[HSE06] Mn3Fe2Co (Cmm2), (010) surface, 3.9 Å film (remark: doubtful): electron work function = 4.63 eV
[PBEsol] Ni5O8 (C2/m) (remark: not the ground state; doubtful): E_f = -0.80 eV per atom
[HSE06] SrZrSe3 (Pnma), (010) surface, thickness t = 5.9 Å: calculated energy gap = 2.32 eV
[HSE06] ScZrCoGe2 (C2/m), titanium-for-scandium substitution, 25% Ti doping: density of states within about 0.4 eV of the Fermi energy = 0.383 states/eV per atom
[rVV10] Sb2SSe2 (R3m), two-dimensional crystal, 1 monolayer: harmonic average of the effective mass of holes over crystal directions = 0.706 m_0
[r2SCAN] Cd5STe2Se2 (C2/m) (remark: doubtful: the cell and its end members may not have kept one structure): formation energy referenced to the I4/m phases of Cd5SSe4 and Cd5STe4 = 15.10 meV atom⁻¹
[r2SCAN] V5Mo (P-3m1), neutral vanadium-on-molybdenum antisite, supercell size: 36 atoms, chemical potential limit: V-rich: defect formation energy = -0.02 eV
[r2SCAN+rVV10] AgInTe2 (I-42d), Zn substituting for In, 1 in 8 (remark: doubtful): ΔE_sub = 0.43 eV
[HSE06] HfZr2TiN4 (C2/m), (010) surface, thickness t = 4.7 Å: calculated energy gap = 0.00 eV
[PBEsol] Co3PtPd (R3m), (11-20) surface, thickness t = 5.3 Å: density of states within about 0.2 eV of the Fermi energy = 1.141 states/eV per atom, near-E_F spin polarization = -76.05 %, largest local spin magnetic moment μ_spin = 2.050 μB
[rVV10] Ta2Se (P4/nmm), boron-for-selenium substitution, 1 in every 8 substituted: ΔE_sub = 1.16 eV
[SG4] Mg2Ru2Sn (P4/mbm), (100) surface, thickness t = 13.2 Å: density of states within about 0.2 eV of the Fermi energy = 0.954 states/eV per atom